Q: What does DFT-r2SCAN give for Fe on W's site in WN [Pm-3m] (rich limits set by the pure elements or spontaneous vacancies, ignoring other compounds) (remark: not checked against measurements)?
A: The Fe impurity formation energy in the W-rich limit, referenced to bulk Fe is 1.72 eV and the Fe impurity formation energy in the N-rich limit, referenced to bulk Fe is 0.76 eV.